1. BaAl2ZrO6 (R32): GW (G0W0 from r2SCAN) calculated lowest direct band-gap energy E_dir 4.925 eV